Computed values

Within optB88-vdW//rev-vdW-DF2, H2 adsorbed on Ru(0001) precovered with 2.5 (Cp) per nm² (1.59 nm² cell) (remark: the same calculation in rev-vdW-DF2 missed its lab check on clean surfaces; an adsorbed state may be short-lived; it may split as it lands; the clean surface's cell may differ in width) is found to have an E_ads − E_ads(clean surface), positive if weaker of 0.09 eV.

Al-site Rh in cubic AlAs (chemical potentials referenced to the elemental phases) was studied in rev-vdW-DF2 with HSE06 band edges (remark: not checked against measurements), where its ΔH_f (E_F = E_VBM + E_g/2) equals 2.28 eV and its thermodynamically stable charge state at E_F = E_VBM + E_g/2 equals 0.00 e.

Mg17Ba2 [R-3m] (r2SCAN-optimized geometry) was studied in PBEsol, where its average Fermi velocity equals 4.53 ×10⁵ m/s.

Within HSE06, the intralayer interstitial Ni_i in unsupported monolayer InSe (remark: such sites, shapes and spins missed their lab check) is found to have a M_tot (spin only, q = +1) of 1 μ_B, a nearest-neighbour Ni–Se distance in charge state +1 of 2.50 Å, a Bader net charge on nickel in charge state +1 of 0.11 e, a M_tot (spin only, q = 0) of 0.0 μ_B, a nearest-neighbour Ni–In distance in charge state 0 of 2.55 Å and a Bader net charge on nickel in charge state 0 of -0.38 e.

Bis(ethylcyclopentadienyl)ruthenium adsorbed on a full inhibitor layer of (dimethylamino)trimethylsilane (bound by SiMe3(NMe2) + H* → SiC3H9* + C2H7N; 3.0 per nm²), less one molecule per cell, on hydroxylated monoclinic ZrO2(-111) with 4.5 bridging OH nm⁻² (surface cell area 1.33 nm²) was studied in r2SCAN+rVV10 (remark: not checked against measurements), where its adsorption energy of the intact molecule, negative when bound equals -1.05 eV.

Within PBEsol ΔSCF on r2SCAN+rVV10 geometries, a Zr atom (bonded to 4 Cl, and to 3 N of the surface) of intact adsorbed ZrCl4 on bare β-Si3N4(0001) (coverage 0.67 per nm²) (remark: its lab check passed, but had no case like this; the surface is metastable, as it has a lower form; its calibration, in a metal, may not carry over; less sure, as electrons probably drifted into a level that the hole pulls down; less sure for a transition metal in a compound) is found to have a Zr 3d5/2 core-electron binding energy (CEBE) from the adsorbate-free substrate's vacuum level on a scale anchored to one measured line of 187.17 eV.

a single Zr adatom on graphene was studied in transition-state theory on r2SCAN+rVV10 (remark: this method missed its lab check on barriers), where its site-to-site jump frequency per path along the easiest direction at 25 °C equals 310000 s⁻¹, its site-to-site jump frequency per path along the easiest direction at 100 °C equals 1e+07 s⁻¹, its site-to-site jump frequency per path along the easiest direction at 250 °C equals 5.7e+08 s⁻¹ and its site-to-site jump frequency per path along the easiest direction at 400 °C equals 5.2e+09 s⁻¹.

Within transition-state theory on r2SCAN+rVV10, the reaction O-H* + Ru(chd)(CO)3 → O-Ru(CO)3(chd·H)* (Ru(chd)(CO)3 = tricarbonyl(1,3-cyclohexadiene)ruthenium) at a full inhibitor layer of butylphosphonic acid (bound by BuPO3H2 + OH* → PC4H10O3* + H2O; 0.7 per nm²) on methylated amorphous SiO2 as a model for SiOCH, with 2.8 Si–CH3 nm⁻² and 1.4 OH nm⁻² (1.45 nm² surface unit cell, gas-phase pressure of 10 Pa) (remark: not checked against measurements; a higher saddle may lie on the way; an unconfirmed saddle; one patch of a glass that a learned potential made; the product can fall back, so it assumes a further step that takes 1 s; the slab may have a lower form; with estimated vibrations) is found to have a log₁₀ of the net reaction rate per surface site (s⁻¹) at 150 °C, side reactions ignored of -36.5, a log₁₀ of the net reaction rate per surface site (s⁻¹) at 250 °C, side reactions ignored of -32.6 and a log₁₀ of the net reaction rate per surface site (s⁻¹) at 350 °C, side reactions ignored of -29.8.